Simulation summary

[optB88-vdW//r²SCAN+rVV10] amorphous SiO2 with 4.1 OH per nm², reaction [C4H7O2]* + HfCp(NMe2)3 → NMe2* + [C4H7O2]Hf(C5H5)(NMe2)2 (HfCp(NMe2)3 = (cyclopentadienyl)tris(dimethylamido)hafnium) at a full inhibitor layer of butanoic acid (bound by nPrCOOH + OH* → C4H7O2* + H2O; 3.4 per nm²), 1.45 nm² cell (remark: not checked against measurements; from a constrained structure, not a true saddle; one patch of a glass that a learned potential made; the slab has a lower form): transition-state energy relative to the separated reactants = 0.89 eV, Ea from the adsorbed state = 2.09 eV